Calculated properties

VS2IBr (P-1, #2)
functional: MACE-MPA-0+D3(BJ) (machine-learned potential)
remark: doubtful: it relaxed to a cell whose proportions differ from the given one's by over 8%; without LO-TO splitting
highest zone-center phonon frequency: 563 cm⁻¹

barium lead hafnium oxide BaPbHf2O6 (Imm2, #44)
functional: GGA-PBEsol
remark: without LO-TO splitting
highest zone-center phonon frequency: 810 cm⁻¹

Sb2Te5 (Fdd2, #43), on the lattice of As2Te5
functional: r²SCAN
remark: doubtful: it relaxed to a cell whose proportions differ from the given one's by over 8%; without LO-TO splitting
highest zone-center phonon frequency: 189 cm⁻¹

LiPS (P21/m, #11)
functional: rVV10
remark: without LO-TO splitting
highest zone-center phonon frequency: 479 cm⁻¹

lanthanum platinum antimonide LaPtSb (F-43m, #216)
functional: r²SCAN
remark: without LO-TO splitting
highest zone-center phonon frequency: 152 cm⁻¹

Mn2SnSe4 (P2/m)
functional: r²SCAN
remark: without LO-TO splitting
highest zone-center phonon frequency: 231 cm⁻¹

copper indium aluminum selenide CuIn4AlSe8 (P-42m, #111)
functional: PET-OMat-S (machine-learned potential)
remark: without LO-TO splitting
highest zone-center phonon frequency: 350 cm⁻¹

Cd2AsI (I-42d, #122), at 2 GPa
functional: CAM-B3LYP
remark: without LO-TO splitting
highest zone-center phonon frequency: 264 cm⁻¹

intermetallic NbW3Al4 (Pm, #6)
functional: MACE-MPA-0 (machine-learned potential)
remark: without LO-TO splitting
highest zone-center phonon frequency: 291 cm⁻¹

KBiSTe (R3m, #160)
functional: r²SCAN
remark: without LO-TO splitting
highest zone-center phonon frequency: 206 cm⁻¹

intermetallic ZrIr2 (Cmmm, #65), on the lattice of TiIr2
functional: GGA-PBEsol
remark: without LO-TO splitting
highest zone-center phonon frequency: 295 cm⁻¹

actinium potassium selenide AcKSe2 (R-3m, #166)
functional: r²SCAN
remark: without LO-TO splitting
highest zone-center phonon frequency: 147 cm⁻¹

intermetallic MgHfFe4 (F-43m, #216)
functional: GGA-PBEsol
remark: without LO-TO splitting
highest zone-center phonon frequency: 350 cm⁻¹

strontium palladium oxide SrPdO3 (C2/m, #12), +2% biaxial strain in the (010) plane, other dimensions held
functional: GGA-PBEsol
remark: without LO-TO splitting
highest zone-center phonon frequency: 597 cm⁻¹

PdTe2 (P-3m1), +2% uniaxial strain along [11-20]
functional: HSE
remark: without LO-TO splitting
highest zone-center phonon frequency: 187 cm⁻¹

Au2Ga2SSe3 (C2, #5)
functional: SevenNet-0 (machine-learned potential)
remark: without LO-TO splitting
highest zone-center phonon frequency: 263 cm⁻¹

titanium manganese telluride TiMnTe4 (P-3m1, #164)
functional: r2SCAN+rVV10
remark: without LO-TO splitting
highest zone-center phonon frequency: 271 cm⁻¹

magnesium cadmium telluride MgCdTe2 (R3m, #160)
functional: r²SCAN
remark: without LO-TO splitting
highest zone-center phonon frequency: 250 cm⁻¹

TiPtS3Se (P3m1, #156), -0.8% biaxial strain in the (0001) plane
functional: rVV10
remark: without LO-TO splitting
highest zone-center phonon frequency: 335 cm⁻¹

lanthanum bismuth sulfide La3BiS3 (C2/m, #12)
functional: HSE
remark: without LO-TO splitting
highest zone-center phonon frequency: 311 cm⁻¹

cobalt aluminum carbide Co8Al3C (P422, #89), on the lattice of W8Al3C
functional: GGA-PBEsol
remark: without LO-TO splitting
highest zone-center phonon frequency: 544 cm⁻¹

PtN2O2 (R-3m, #166), +3% biaxial strain in the (0001) plane
functional: rev-vdW-DF2
remark: without LO-TO splitting
highest zone-center phonon frequency: 2427 cm⁻¹

B19 TiPt (Pmma, #51), +4.5% uniaxial strain along [001]
functional: GGA-PBEsol
remark: without LO-TO splitting
highest zone-center phonon frequency: 260 cm⁻¹

indium gallium aluminum arsenide In4Ga3AlAs8 (P-4m2, #115)
functional: r²SCAN
remark: without LO-TO splitting
highest zone-center phonon frequency: 364 cm⁻¹